Simulation summary

Q: What does r²SCAN give for Ca3ScPt4 (P4/mmm)?
A: The small-sphere absorption in water over the 400–700 nm range is 33 μm²/μm³ and the small-sphere absorption in water over the 700–1350 nm range is 3.2 μm²/μm³.

Q: What does r²SCAN give for CoCr2Se3S (Cm)?
A: The elastic tensor component C44 is 61.4 GPa, the elastic tensor component C55 is 48.6 GPa, the elastic tensor component C66 is 29.9 GPa, the elastic tensor component C15 is -5.1 GPa, the elastic tensor component C25 is 12.9 GPa and the elastic tensor component C35 is 3.7 GPa.